{"compound": "Al3PAs2", "space_group": "I-4m2", "system": "(100) surface, 9.9 Å film", "method": "RPBE", "remark": "doubtful: it includes the strain energy of another functional's geometry", "surface energy [J/m²]": 0.72}
{"compound": "La2Ni2In", "space_group": "No. 127", "system": "neutral nickel vacancy (VNi), 30-site supercell", "method": "DFT (PBEsol)", "mean outward shift of the defect site's first shell of neighbours [Å]": 0.043, "largest shift of a host atom [Å]": 0.127}
{"compound": "Ga4Al2P3N3", "space_group": "Pm", "method": "DFT (r2SCAN)", "remark": "doubtful: it includes the strain energy of another functional's geometry", "formation energy [eV per atom]": -0.54}
{"compound": "titanium monosulfide", "system": "slab model of the (10-10) surface, roughly 8 angstroms thick", "method": "revPBE", "work function [eV]": 3.77}